We ran r2SCAN+U+rVV10 on Mn2WO6 in P6322 and found that its maximum local moment m_max is 4.30 μB, its magnetisation μ0M is 0.23 T and its E(lowest non-FM order) − E(FM) is -8 meV per magnetic atom.

When NaMn2HO2 in Cc is calculated with r2SCAN meta-GGA, the maximum local moment m_max is 3.65 μB, the magnetisation μ0M is 0.00 T and the E(lowest non-FM order) − E(FM) is -243 meV per magnetic atom.